gaseous RhO3, name: rhodium trioxide; ωB97M-V//ωB97X-D3(BJ) (remark: spin-contaminated); Rh 4d share of the orbital emptied by vertical ionization: 55 %; O 2p share of the orbital emptied by vertical ionization: 32 %; Rh 5s share of the orbital emptied by vertical ionization: 11 %; root-mean-square radius of the orbital emptied by vertical ionization: 1.3 Å